First-principles data

monoclinic ordered Cd0.5Zn0.5O [Cm], Va(Zn)^× center, +3% biaxial strain in the (10-10) plane of the ordered structure, 36-atom supercell / r2SCANh (remark: doubtful: the step to a band edge, which was taken from another method's bands, may not hold here) / calculated largest Eg near the Fermi energy: 0.652 eV / calculated HOMO-LUMO gap: 0.000 eV
Rh [Fm-3m], (110) surface, 4.0 Å film / PBEsol / density of states within about 0.2 eV of the Fermi energy: 2.116 states/eV per atom
monoclinic NbHfSe2Te2 [P2/m], two-dimensional crystal, 2-layer-thick film / r2SCAN+rVV10 / vacuum work function: 4.85 eV
gamma-GaSe [R3m], sheet, 1 layer / vdW-DF-cx / effective mass of electrons: 0.15 m_e
tetragonal Ba2TiNbO6 [P4/mmm], Va(Ba)^× center, 30-atom host supercell / PBE / average nearest-neighbor outward relaxation at the defect site: 0.043 Å / largest displacement magnitude among host-lattice atoms: 0.221 Å
tetragonal PtCuTeS [I-4m2] / LAK / density of states within about 0.4 eV of the Fermi energy: 0.491 states/eV per atom
monoclinic Hf2SnS6 [C2/m], two-dimensional crystal, 1-layer-thick film / LDA (remark: doubtful: it includes the strain energy of another functional's geometry) / formation energy: -1.23 eV/atom
beta-molybdenum digermanide [I4/mmm], W(Mo) center, +1% biaxial strain in the (001) plane, 1/9 doping / SevenNet-l3i5 (machine-learned potential) / substitution energy: 0.57 eV